Relaxed structures from a DFT study of an O dangling bond (backed by three Hf) near the interface of amorphous HfO2 on monolayer WS2

They can include metastable forms and reference structures, such as a clean host or a free molecule. Learned potentials proposed many of the starting structures, and made any amorphous part.

A reaction's end (H10Hf46O96S32W16), relaxed in HSE06+D3(BJ):
200
Lattice="12.6808 0 0 0 10.9819 0 0 0 19.6542" pbc="T T T"
S 1.348 1.367 1.524
S 4.5 1.372 1.532
S 7.668 1.37 1.509
S 10.862 1.375 1.53
S 2.925 4.108 1.543
S 6.083 4.111 1.516
S 9.276 4.102 1.512
S 12.452 4.099 1.509
S 10.86 6.848 1.48
S 1.358 6.859 1.504
S 4.493 6.876 1.543
S 7.67 6.861 1.5
S 2.94 9.619 1.519
S 6.087 9.615 1.537
S 9.268 9.625 1.52
S 12.458 9.616 1.487
W 9.265 5.946 3.038
W 12.449 5.941 3.041
W 10.874 8.683 3.026
W 12.445 0.444 3.068
W 2.922 0.456 3.086
W 6.091 0.459 3.079
W 9.259 0.466 3.06
W 1.341 3.192 3.086
W 4.512 3.199 3.084
W 7.678 3.203 3.055
W 10.861 3.208 3.072
W 2.925 5.945 3.08
W 6.093 5.946 3.062
W 1.349 8.688 3.051
W 4.511 8.698 3.087
W 7.675 8.686 3.057
S 1.324 1.356 4.627
S 4.509 1.37 4.638
S 7.677 1.381 4.617
S 10.84 1.367 4.614
S 2.931 4.117 4.638
S 6.106 4.122 4.617
S 9.263 4.128 4.606
S 12.44 4.134 4.617
S 1.337 6.862 4.612
S 4.518 6.859 4.628
S 7.684 6.857 4.598
S 10.858 6.853 4.565
S 2.915 9.599 4.628
S 6.107 9.606 4.633
S 9.282 9.584 4.566
S 12.446 9.582 4.588
H 9.036 10.111 6.694
H 9.301 7.597 6.77
H 11.284 7.465 6.949
O 2.456 2.042 7.241
H 8.999 3.416 7.166
O 11.859 10.661 7.275
O 12.024 2.583 7.358
H 9.479 7.226 7.393
O 12.151 7.53 7.361
O 9.117 10.789 7.368
H 6.265 5.442 7.477
Hf 10.695 1.2 7.568
O 1.569 4.776 7.636
O 6.69 6.305 7.592
O 3.605 6.632 7.666
O 5.299 3.897 7.821
O 4.276 9.809 7.848
O 8.926 2.822 7.926
O 1.877 9.788 7.979
Hf 3.063 0.533 8.339
O 5.138 1.108 8.281
Hf 3.567 4.743 8.309
Hf 1.014 2.869 8.353
O 10.97 5.031 8.367
Hf 12.626 9.298 8.421
O 7.523 8.995 8.522
Hf 0.076 5.837 8.589
Hf 6.557 2.607 8.687
Hf 3.221 8.237 8.656
Hf 5.944 10.234 8.872
O 1.264 7.531 9.091
O 7.469 0.689 9.273
O 1.028 1.13 9.319
Hf 7.162 7.066 9.295
O 10.675 8.838 9.428
Hf 9.074 10.059 9.428
O 10.439 0.72 9.462
O 9.06 6.426 9.483
O 2.937 3.218 9.607
O 7.46 4.379 9.594
Hf 9.585 4.406 9.638
O 5.262 8.092 9.6
O 0.532 4.267 9.902
O 3.688 5.544 10.199
O 3.142 0.184 10.345
O 0.414 9.719 10.376
O 12.176 6.554 10.477
O 5.927 2.544 10.554
O 11.083 3.195 10.609
O 3.031 8.293 10.78
O 5.763 10.576 10.805
O 8.428 8.543 10.881
Hf 10.194 7.352 10.967
O 8.532 2.647 11.057
O 6.459 6.221 11.106
Hf 1.151 0.532 11.211
Hf 0.854 7.96 11.201
Hf 10.284 1.569 11.349
Hf 4.585 6.981 11.324
O 8.854 10.929 11.336
O 10.245 5.344 11.404
Hf 7.082 1.071 11.454
Hf 2.943 3.987 11.484
Hf 6.828 4.161 11.588
Hf 12.183 4.675 11.655
Hf 4.017 10.199 11.885
O 1.502 5.402 11.992
O 1.784 2.303 12.122
O 12.026 0.773 12.223
O 11.619 8.268 12.152
O 4.876 4.243 12.323
O 5.198 8.604 12.515
O 2.051 10.239 12.508
Hf 8.257 9.304 12.792
O 9.268 7.404 13.019
O 4.532 0.636 13.075
O 6.849 2.436 13.072
O 8.178 4.687 13.066
O 1.507 7.879 13.052
O 3.754 6.542 13.169
O 7.12 10.877 13.202
O 9.8 1.701 13.328
O 12.301 3.589 13.391
O 9.947 9.837 13.551
O 2.782 4.025 13.712
O 12.187 6.16 13.681
Hf 1.782 6.072 14.009
Hf 11.05 7.952 14.083
Hf 11.177 0.369 14.162
Hf 1.321 2.602 14.166
O 6.02 5.966 14.227
Hf 8.534 3.029 14.309
Hf 8.053 6.297 14.428
Hf 5.02 7.754 14.36
O 7.18 8.324 14.417
Hf 1.602 9.45 14.405
Hf 5.896 0.905 14.47
Hf 4.637 4.481 14.474
O 12.249 9.594 14.563
O 1.7 0.542 14.693
O 3.555 9.103 14.864
O 4.79 2.514 15.167
Hf 11.566 4.791 15.197
O 10 6.19 15.162
O 0.94 4.562 15.345
O 12.44 1.768 15.371
O 1.354 7.538 15.397
O 10.186 3.285 15.479
O 7.816 4.545 15.541
O 3.434 5.835 15.501
O 7.523 1.802 15.563
O 5.707 10.31 15.69
O 10.187 0.547 15.837
O 9.951 8.716 15.905
O 2.263 2.594 16.133
O 5.238 7.816 16.389
O 11.988 6.536 16.457
O 7.847 6.951 16.507
O 5.286 4.519 16.626
Hf 7.063 8.912 16.611
Hf 1.284 0.725 16.738
O 1.647 9.674 16.666
Hf 3.889 9.511 16.872
Hf 11.224 2.093 17.059
Hf 4.233 2.461 17.125
Hf 10.18 7.122 17.14
O 11.831 4.082 17.18
O 8.078 10.529 17.19
O 3.339 0.537 17.326
Hf 1.226 3.986 17.314
Hf 0.832 7.726 17.268
O 12.07 0.135 17.436
Hf 7.202 5.082 17.356
Hf 10.262 10.19 17.375
Hf 7.747 1.565 17.53
Hf 3.801 5.988 17.471
O 3.061 7.914 17.828
O 5.802 1.577 17.946
O 1.636 5.922 17.874
O 0.552 2.217 18.033
O 11.621 8.463 17.959
O 3.249 4 18.07
O 9.742 1.285 18.213
O 7.82 3.446 18.165
O 5.642 9.464 18.166
O 9.168 5.667 18.253
O 8.985 8.523 18.287
O 5.667 6.092 18.543
H 5.824 10.343 18.52
H 9.538 4.88 18.656
H 5.828 6.872 19.078
H 8.879 8.393 19.23

A reaction's end (H10Hf46O96S32W16), relaxed in HSE06+D3(BJ):
200
Lattice="12.6808 0 0 0 10.9819 0 0 0 19.6542" pbc="T T T"
S 1.366 1.361 1.524
S 4.517 1.367 1.532
S 7.685 1.364 1.507
S 10.88 1.369 1.527
S 2.943 4.103 1.544
S 6.1 4.106 1.516
S 9.293 4.096 1.51
S 12.47 4.094 1.508
S 10.878 6.843 1.479
S 1.376 6.853 1.505
S 4.51 6.872 1.545
S 7.686 6.856 1.5
S 2.958 9.613 1.52
S 6.104 9.609 1.537
S 9.287 9.619 1.519
S 12.476 9.61 1.486
W 9.283 5.94 3.037
W 12.467 5.935 3.041
W 10.892 8.678 3.025
W 12.462 0.439 3.066
W 2.939 0.451 3.086
W 6.109 0.453 3.079
W 9.276 0.46 3.058
W 1.359 3.187 3.086
W 4.53 3.194 3.085
W 7.696 3.198 3.053
W 10.879 3.202 3.07
W 2.943 5.939 3.082
W 6.111 5.94 3.063
W 1.367 8.683 3.051
W 4.529 8.693 3.088
W 7.693 8.681 3.057
S 1.341 1.351 4.626
S 4.527 1.365 4.638
S 7.695 1.376 4.616
S 10.857 1.361 4.612
S 2.948 4.111 4.639
S 6.124 4.116 4.617
S 9.281 4.123 4.605
S 12.457 4.128 4.617
S 10.875 6.847 4.564
S 1.354 6.857 4.613
S 4.536 6.853 4.629
S 7.702 6.852 4.598
S 2.933 9.594 4.628
S 6.125 9.6 4.633
S 9.3 9.58 4.565
S 12.463 9.578 4.588
H 9.033 10.109 6.695
H 9.307 7.586 6.764
H 11.279 7.466 6.951
O 2.451 2.043 7.242
H 8.993 3.417 7.166
O 11.853 10.66 7.274
O 12.018 2.584 7.359
H 9.474 7.217 7.392
O 12.147 7.53 7.361
O 9.112 10.789 7.367
H 6.259 5.444 7.474
Hf 10.69 1.2 7.567
O 1.563 4.777 7.636
O 6.686 6.307 7.589
O 3.6 6.633 7.665
O 5.294 3.899 7.82
O 4.271 9.81 7.848
O 8.919 2.824 7.926
O 1.871 9.789 7.978
Hf 3.057 0.534 8.339
O 5.133 1.109 8.281
Hf 3.561 4.744 8.308
Hf 1.009 2.869 8.353
O 10.965 5.032 8.368
Hf 12.621 9.299 8.421
O 7.517 8.996 8.522
Hf 0.07 5.838 8.589
Hf 6.551 2.608 8.686
Hf 3.216 8.238 8.655
Hf 5.939 10.235 8.872
O 1.259 7.531 9.091
O 7.463 0.69 9.272
O 1.021 1.131 9.319
Hf 7.155 7.066 9.294
O 10.669 8.839 9.427
Hf 9.068 10.06 9.428
O 10.433 0.721 9.461
O 9.055 6.428 9.481
O 2.932 3.219 9.606
O 7.453 4.382 9.593
Hf 9.579 4.407 9.638
O 5.256 8.093 9.599
O 0.528 4.268 9.903
O 3.681 5.547 10.197
O 3.135 0.185 10.344
O 0.408 9.72 10.376
O 12.169 6.555 10.476
O 5.921 2.546 10.553
O 11.077 3.197 10.609
O 3.026 8.295 10.78
O 5.757 10.577 10.804
O 8.422 8.545 10.881
Hf 10.188 7.354 10.966
O 8.526 2.649 11.056
O 6.452 6.223 11.106
Hf 1.145 0.533 11.211
Hf 0.848 7.96 11.201
Hf 10.278 1.571 11.348
Hf 4.579 6.982 11.324
O 8.848 10.931 11.335
O 10.238 5.346 11.403
Hf 7.076 1.073 11.453
Hf 2.935 3.989 11.483
Hf 6.821 4.163 11.587
Hf 12.176 4.676 11.655
Hf 4.011 10.2 11.884
O 1.495 5.407 11.992
O 1.777 2.305 12.122
O 12.019 0.774 12.222
O 11.613 8.269 12.152
O 4.869 4.245 12.321
O 5.192 8.605 12.514
O 2.045 10.242 12.508
Hf 8.25 9.306 12.791
O 9.261 7.405 13.019
O 4.525 0.638 13.075
O 6.843 2.438 13.07
O 8.171 4.689 13.065
O 1.501 7.882 13.053
O 3.748 6.544 13.169
O 7.113 10.879 13.201
O 9.793 1.703 13.327
O 12.294 3.591 13.391
O 9.94 9.839 13.551
O 2.775 4.028 13.711
O 12.18 6.162 13.682
Hf 1.774 6.074 14.009
Hf 11.043 7.954 14.082
Hf 11.17 0.371 14.162
Hf 1.313 2.604 14.166
O 6.013 5.968 14.226
Hf 8.528 3.031 14.309
Hf 8.047 6.298 14.427
Hf 5.013 7.756 14.359
O 7.173 8.325 14.417
Hf 1.595 9.452 14.405
Hf 5.889 0.906 14.469
Hf 4.629 4.483 14.473
O 12.242 9.596 14.562
O 1.693 0.544 14.693
O 3.548 9.104 14.863
O 4.783 2.516 15.166
Hf 11.559 4.793 15.197
O 9.993 6.192 15.161
O 0.933 4.563 15.345
O 12.433 1.77 15.371
O 1.345 7.54 15.397
O 10.179 3.287 15.479
O 7.81 4.547 15.54
O 3.426 5.837 15.5
O 7.516 1.804 15.562
O 5.7 10.311 15.689
O 10.179 0.549 15.837
O 9.945 8.718 15.905
O 2.256 2.596 16.132
O 5.231 7.818 16.389
O 11.981 6.536 16.46
O 7.84 6.953 16.506
O 5.279 4.521 16.625
Hf 7.056 8.914 16.611
Hf 1.277 0.727 16.738
O 1.64 9.676 16.665
Hf 3.882 9.512 16.872
Hf 11.217 2.095 17.059
Hf 4.226 2.462 17.124
Hf 10.173 7.124 17.14
O 11.824 4.083 17.18
O 8.071 10.53 17.189
O 3.332 0.539 17.325
Hf 1.219 3.987 17.314
Hf 0.825 7.727 17.269
O 12.063 0.137 17.436
Hf 7.196 5.084 17.355
Hf 10.255 10.191 17.375
Hf 7.741 1.566 17.529
Hf 3.794 5.989 17.47
O 3.054 7.916 17.828
O 5.796 1.58 17.945
O 1.629 5.923 17.874
O 0.545 2.218 18.033
O 11.614 8.466 17.959
O 3.242 4.001 18.069
O 9.736 1.286 18.213
O 7.814 3.447 18.164
O 5.635 9.466 18.166
O 9.162 5.669 18.252
O 8.978 8.526 18.288
O 5.661 6.092 18.542
H 5.816 10.344 18.522
H 9.532 4.881 18.656
H 5.821 6.871 19.079
H 8.874 8.394 19.23
